Calculated properties

Calculations on Ni8Nb (I4/mmm) with DFT-PBEsol yield a ρ of 9.423 g/cc, an avg. NN distance r_NN of 2.455 Å, a lattice constant a of 7.484 Å, a unit-cell parameter c of 3.540 Å and a mean distance between the nickel site and the 12 closest atoms of 2.494 Å.
Calculations on Se (Cmme) with HSE06+D3 yield a ρ of 4.180 g/cc, an avg. NN distance r_NN of 2.145 Å, a lattice constant a of 4.185 Å, a b-axis lattice constant of 10.53 Å, a unit-cell parameter c of 5.697 Å and a first-shell ⟨d⟩ at the Se site of 2.145 Å. Experiment gives Se (phase not stated) a density of 4.79 g/cm³ (one of several solid forms).
With DFT-r2SCAN, we obtain for niobium disilicide (NbSi2) (Cmcm) a ρ of 5.495 g/cc, an avg. NN distance r_NN of 2.516 Å, a lattice constant a of 3.542 Å, a b-axis lattice constant of 14.26 Å, a unit-cell parameter c of 3.568 Å and a mean distance between the niobium site and the 10 closest atoms of 2.712 Å. As measured, NbSi2 (C40, P6222) has a density of 5.72 g/cm³ (X-ray density).
With DFT-r2SCAN, we obtain for Pb4Rh6NbTi (Cmmm) a ρ of 12.46 g/cc, an avg. NN distance r_NN of 2.761 Å, a lattice constant a of 6.971 Å, a unit-cell parameter c of 3.129 Å and a mean distance between the lead site and the 14 closest atoms of 3.082 Å.
Calculations on copper cadmium tin selenide (Cu2CdSnSe4) (Ama2) with DFT-r2SCAN yield a ρ of 5.665 g/cc, an avg. NN distance r_NN of 2.451 Å, a lattice constant a of 8.227 Å, a b-axis lattice constant of 8.271 Å and a unit-cell parameter c of 11.62 Å. Experimentally, Cu2CdSnSe4 (tetragonal, I-42m) has a density of 5.75 g/cm³ (experimental).
Calculations on UV2 (Fd-3m) with DFT-PBEsol yield a ρ of 12.11 g/cc, an avg. NN distance r_NN of 2.691 Å, a lattice constant a of 7.198 Å and a first-shell ⟨d⟩ at the V site of 2.733 Å.
Calculations on Al2Rh5U (I4/mmm) with DFT-PBEsol yield a ρ of 11.62 g/cc, an avg. NN distance r_NN of 2.608 Å, a lattice constant a of 4.065 Å, a unit-cell parameter c of 13.95 Å and a first-shell ⟨d⟩ at the Rh site of 2.784 Å.
Calculations on In3Sc4S (Cmmm) with DFT-r2SCAN yield a ρ of 4.967 g/cc, an avg. NN distance r_NN of 2.727 Å, a lattice constant a of 9.360 Å, a b-axis lattice constant of 11.44 Å, a unit-cell parameter c of 3.474 Å and a mean distance between the sulfur site and the 6 closest atoms of 2.579 Å.
With DFT-r2SCAN, we obtain for TiCuAg2Se4 (I-4) a ρ of 5.475 g/cc, an avg. NN distance r_NN of 2.459 Å, a lattice constant a of 5.864 Å, a unit-cell parameter c of 11.35 Å and a mean distance between the titanium site and the 4 closest atoms of 2.402 Å.
With DFT-PBEsol, we obtain for CrCa2O4 (I4/mmm) (AFM, alternating (110) planes) a ρ of 4.074 g/cc and an avg. NN distance r_NN of 1.986 Å.
With DFT-PBEsol, we obtain for Pd3Ni5 (Cmmm) a ρ of 10.53 g/cc, an avg. NN distance r_NN of 2.536 Å, a lattice constant a of 7.174 Å, a b-axis lattice constant of 7.359 Å, a unit-cell parameter c of 3.661 Å and a mean distance between the palladium site and the 12 closest atoms of 2.583 Å.
With DFT-HSE06, we obtain for AcLaTl2Te3Se (C2/m) (Cm order with 42% unlike pairs) a ρ of 6.710 g/cc, an avg. NN distance r_NN of 3.230 Å, a lattice constant a of 16.20 Å, a b-axis lattice constant of 9.344 Å, a unit-cell parameter c of 9.754 Å and a β angle of the conventional unit cell of 124.0 deg.
With DFT-r2SCAN, we obtain for CdGeS2 (P4/mmm) a ρ of 5.172 g/cc, an avg. NN distance r_NN of 2.713 Å, a lattice constant a of 3.840 Å, a unit-cell parameter c of 5.425 Å and a mean distance between the cadmium site and the 6 closest atoms of 2.714 Å.
With DFT-r2SCAN, we obtain for LaLi2Si2 (P4/mmm) a ρ of 3.353 g/cc, an avg. NN distance r_NN of 2.672 Å, a lattice constant a of 4.209 Å, a unit-cell parameter c of 5.843 Å and a mean distance between the lithium site and the 8 closest atoms of 2.856 Å.
Calculations on ScZrP2 (R-3m) with DFT-PBEsol yield a ρ of 4.577 g/cc, an avg. NN distance r_NN of 2.616 Å, a lattice constant a of 3.698 Å, a unit-cell parameter c of 18.21 Å and a mean distance between the zirconium site and the 6 closest atoms of 2.627 Å.
Calculations on magnesium sulfide (MgS) (P6_3mc) with DFT-HSE06 yield a ρ of 2.069 g/cc, an avg. NN distance r_NN of 2.449 Å, a lattice constant a of 4.002 Å, a unit-cell parameter c of 52.19 Å and a mean distance between the magnesium site and the 4 closest atoms of 2.449 Å. As measured, MgS (cubic, Fm-3m) has a density of 2.68 g/cm³ (298 K).